Simulation summary

| compound | space group | system | functional | remark | result |
|---|---|---|---|---|---|
| InGa2AlAs4 | I-4 | - | TM | doubtful: it includes the strain energy of another functional's geometry | heat of formation -0.29 eV per atom |
| MgPb2SnSe2S2 | P21/m | - | PBEsol | doubtful: the gap is so narrow that the bands may be inverted | hole effective mass (harmonic mean over directions) 0.174 m₀ |
| BaFeS2O8 | P-3 | neutral Fe interstitial, 36-atom cell | r2SCAN | - | net magnetic moment of the simulation cell (spin only) 16 μB; largest on-site spin moment 3.554 μB |
| Ti3Ir4In | P4/mmm | neutral In vacancy, 32-atom cell, from the pure elements | r2SCAN | - | defect formation enthalpy ΔHf 1.79 eV |
| ordered CdS0.4Se0.6 | C2 | (100) facet, film thickness 14.2 Å | r²SCAN+rVV10 | - | valence band maximum below the vacuum level 6.00 eV |
| Ba4Ag2O | P21/m | - | PBEsol | - | bulk modulus B 18 GPa |
| Mg6CuGaO8 | P4/mmm | neutral Mg vacancy (site 1 of 3), 32-atom cell | PBEsol | - | density of states within about 0.4 eV of the Fermi energy 0.134 states/eV per atom |
| Ta6CrRu | I4/mmm | (100) facet, film thickness 11.2 Å | r2SCAN | - | nearest-neighbor distance averaged over all atoms 2.681 Å; extent of the slab's atomic coordinates along the surface normal 8.931 Å; smallest interatomic separation 2.582 Å |
| TaWGe2Si2 | P4/mmm | - | SevenNet-l3i5 (machine-learned potential) | - | elastic stiffness c44 91.23 GPa; Hill-averaged Poisson ratio 0.302; longitudinal wave speed cL in a polycrystal 5.390 km s⁻¹; shear sound speed (polycrystalline) 2.872 km s⁻¹; elastic-constant Debye temperature TD 387.4 K |
| GdVO4 | I41/amd | Si substituting for V, 1 in 6 | r2SCAN | - | net magnetic moment of the simulation cell (spin only) 41 μB; largest on-site spin moment 6.933 μB |
| VPd2NiGe2 | P21/m | (100) surface, 6.2 Å film | r2SCAN | - | density of states within about 0.2 eV of the Fermi energy 0.715 states/eV per atom |
| CdSiSb2 | I-42d | - | HSE06 | - | CBM effective mass 0.06 m₀ |
| ordered PbS0.75Se0.25 | P-1 | substitutional bromine impurity at the selenium site (Br(Se)), 1 out of 4 | PBEsol | - | unit-cell parameter a 4.209 Å; cell parameter along the b axis 9.430 Å; unit-cell parameter c 11.17 Å; average bond length at the dopant site (6 nearest neighbors) 3.164 Å; relative change in volume per atom 0.686 % |
| Pd2SiGe5P4 | P1 | - | HISS | - | cell volume per atom 18.0 Å³ per atom |
| IrCo7Ni2 | C2/m | - | PBEsol | - | heat of formation 0.04 eV per atom |
| Ca3GaN | Pm-3m | substitutional oxygen impurity at the nitrogen site (O(N)), 1 out of 7 | HSE06 | doubtful: the average over energy may be far from the value at the Fermi level itself, and can even change the other way | density of states within about 0.4 eV of the Fermi energy 0.491 states/eV per atom |